Q: What does r²SCAN give for cubic BaF2 (Fm-3m)?
A: The elastic modulus C33 is 93.7 GPa, the elastic modulus C44 is 25.8 GPa and the elastic modulus C66 is 25.8 GPa.
In experiments on BaF2 (Fm-3m), the C44 is 25.68 GPa (single crystal, 298 K).

Q: What does r2SCAN+rVV10 give for B1 AgBr?
A: The elastic modulus C33 is 77.3 GPa, the elastic modulus C44 is 6.8 GPa and the elastic modulus C66 is 6.8 GPa.
As measured, it has a C44 of 7.2 GPa (bromyrite, single crystal, 299 K).

Q: What does OFR2 give for tetragonal TiBe12?
A: The elastic modulus C33 is 296 GPa, the elastic modulus C44 is 131 GPa and the elastic modulus C66 is 117 GPa.

Q: What does r2SCAN+rVV10 give for wolframite InTaO4 (P2/c)?
A: The elastic modulus C33 is 316 GPa, the elastic modulus C44 is 79.2 GPa and the elastic modulus C66 is 78.7 GPa.

Q: What does OFR2 give for CeOs4P12 (Im-3)?
A: The elastic modulus C33 is 360 GPa, the elastic modulus C44 is 122 GPa and the elastic modulus C66 is 122 GPa.

Task: estimate the B3LYP result for terbium iron garnet (Tb3Fe5O12).
Answer: elastic modulus C33 260 GPa, elastic modulus C44 77.1 GPa and elastic modulus C66 77.1 GPa

Task: estimate the r2SCAN+D4 result for NbFeSb (F-43m).
Answer: elastic modulus C33 348 GPa, elastic modulus C44 73.4 GPa and elastic modulus C66 73.4 GPa

Q: What does PBE+U give for infinite-layer LaNiO2?
A: The elastic modulus C33 is 237 GPa, the elastic modulus C44 is 24.4 GPa and the elastic modulus C66 is 88.0 GPa.